vdW-DF-C09 gives Sn$_{14}$SiC (#121) (remark: doubtful: it includes the strain energy of another functional's geometry) a ΔH$_{mix}$ relative to Sn$_{7}$Si (P$\bar{4}$m2) and Sn$_{7}$C (P$\bar{4}$m2) of -19.73 meV per atom.